- ferroelectric orthorhombic ZrO₂, +1.6% uniaxial deformation along [001]: DFT (PBE) longest distance from Zr to its first shell of neighbours 2.309 Å, mean transverse strain -0.364 %
- orthorhombic HfZrTiN₃ (space group Imm2), under biaxial strain of -1% in the (001) plane: DFT (PBE) longest distance from Zr to its first shell of neighbours 2.307 Å, strain normal to the (001) plane 0.741 %